Crystal; Theory; d_min(Ir-P), centre to ligand [Å]; max. Ir-P bond length in the coordination sphere of the central Ir [Å]; r(Ir–H) between the central atom and the ligand [Å]; Intrinsic atomic orbital charge of the central Ir atom [e]; q_Bader of the central Ir [e]
gaseous IrH(PF3)4; PBE0-D3(BJ); 2.205; 2.228; 1.626; 0.02; -0.26